Computed values

Crystal & Space group & System & Method & Result \\
\hline
Cs3KH4S2Se2 & P1 & - & DFT-PBEsol & average volume per atom 29 Å³/atom \\
Pd7CuP2 & I4/mmm & (100) facet, film 3.9 angstroms in thickness & DFT-PBEsol & theoretical band gap Eg 0.0 eV \\
NaSnGaF6 & P312 & neutral Cu in an interstitial position (Cu_i), 27-atom simulation cell & TASK & net μ_spin per cell 0.999 μB; largest local spin magnetic moment μ_spin 0.438 μB \\
Sc5CuS8 & F-43m & neutral Cu-on-S antisite defect (CuS) (next to 1 Cu and 3 Sc), 28-atom simulation cell & DFT-PBEsol & theoretical largest gap near EF 1.114 eV; theoretical energy separation between the highest filled and lowest empty states 0.000 eV \\
ZrRh2Cu & Fm-3m & Li-on-Cu substitution (LiCu), 1 of 8 replaced & PBEsol+DMFT & max. long-lived d moment (PM state) 0.049 μB; largest instantaneous d-shell moment m_inst 1.178 μB \\
CuAlTiS4 & Imma & neutral Ti self-interstitial (Ti_i), 28-atom simulation cell & DFT (LDA) & near-Fermi-level density of states (DOS, window half-width ≈ 0.4 eV) 0.459 states/eV per atom \\
CsCl-type TiRu & - & Sc-on-Ru substitution (ScRu), dopant: Sc, 6.25% & DFT-PBEsol & near-Fermi-level density of states (DOS, window half-width ≈ 0.4 eV) 0.461 states/eV per atom \\
CdZn3S4 & Pmn21 & (010) facet, film 13.4 angstroms in thickness & DFT-HSE06 & conduction band minimum below the vacuum level 3.7 eV \\
TaSe2 & P-6m2 & Ga substituting for Ta (site 1 of 3), 6.25% Ga & r2SCAN+D3(BJ) & near-Fermi-level density of states (DOS, window half-width ≈ 0.4 eV) 0.561 states/eV per atom \\
ScZn2 & P6/mmm & (11-20) surface, 10.7 Å film & DFT-r2SCAN & surface formation energy 1.7 J/m^2 \\
Bi2AlGaO6 & Pcc2 & - & DFT-PBEsol & average volume per atom 14 Å³/atom \\
V2AgGa & P21/m & - & DFT-r2SCAN & incompressibility 140 GPa \\
Y2Cu3Si & Pmm2 & - & DFT-HSE06 & near-Fermi-level density of states (DOS, window half-width ≈ 0.4 eV) 0.451 states/eV per atom \\
Ni3Sn-type Ti3In & - & W-on-Ti substitution (WTi), 1 of 18 replaced & DFT-PBEsol & substitution energy 0.6 eV \\
Pd2AgZn & P4/mmm & neutral Ag-on-Pd antisite defect (AgPd), 32-atom simulation cell & DFT-r2SCAN & average outward breathing displacement of the defect's nearest neighbours 0.015 Å; displacement d_max of the most displaced host atom 0.039 Å \\
ZrPdAg & P4/nmm & Nb-on-Zr substitution (NbZr), 1 of 8 replaced & DFT-r2SCAN & near-Fermi-level density of states (DOS, window half-width ≈ 0.4 eV) 0.509 states/eV per atom \\